With r2SCAN with HSE06 band edges, we obtain for a N_O center in Y6WO12 (R-3) (18f lattice site located at 0.04, 0.18, 0.89) an E(+3/+2) - E_VBM of 0.61 eV and an E_CBM - E(+3/+2) of 3.92 eV.
Calculations on Li on Hg's site in HgCd2Se2S (Cmc21) with DD-RSH-CAM (remark: further charges may be stable) yield an E(+1/-1) - E_VBM of 0.11 eV and an E_CBM - E(+1/-1) of 1.48 eV.
With HSE06, we obtain for Ga vacancy in wurtzite GaN (P63mc) an E(+1/0) - E_VBM of 0.72 eV, an E_CBM - E(+1/0) of 2.48 eV, an E(0/-1) - E_VBM of 1.42 eV, an E_CBM - E(0/-1) of 1.78 eV, an E(-1/-2) - E_VBM of 1.83 eV and an E_CBM - E(-1/-2) of 1.37 eV.
With HSE06, we obtain for interstitial Te in ZnTe (F-43m) an E(+1/0) - E_VBM of 0.39 eV and an E_CBM - E(+1/0) of 1.93 eV.
With r2SCAN+rVV10 with HSE06 band edges, we obtain for a N_S center in tetradymite (Bi2Te2S) (R-3m) an E(0/-1) - E_VBM of 0.00 eV and an E_CBM - E(0/-1) of 0.78 eV.
With HSE06, we obtain for a Li_Mg center in antifluorite Mg2Ge (Fm-3m) an E(0/-1) - E_VBM of 0.02 eV and an E_CBM - E(0/-1) of 0.49 eV.
With r2SCAN with HSE06 band edges, we obtain for a Sb_Ge center in ZnGeAsP (Cc) an E(+1/0) - E_VBM of 1.24 eV, an E_CBM - E(+1/0) of 0.37 eV, an E(0/-1) - E_VBM of 1.52 eV and an E_CBM - E(0/-1) of 0.09 eV.
Calculations on a Li_Sr center in Ruddlesden-Popper Sr2SnO4 (I4/mmm) with DD-RSH-CAM yield an E(+1/0) - E_VBM of 1.86 eV, an E_CBM - E(+1/0) of 4.17 eV, an E(0/-1) - E_VBM of 2.25 eV and an E_CBM - E(0/-1) of 3.78 eV.